Simulation summary

[DFT-PBEsol] rhombohedral InGaNSb (space group R3m): softest optical mode frequency at q = 0 (negative if unstable) = 57.01 1/cm